[r2SCAN meta-GGA] Ga₄In₃N₇ (space group R3m): volume = 10.8 Å³/atom
[r2SCAN meta-GGA] Mn2SSe (space group I41/amd), on the lattice of Mg2SSe: mean distance to the nearest neighbour = 2.598 Å, mean distance from the Mn site to its 6 nearest neighbours = 2.667 Å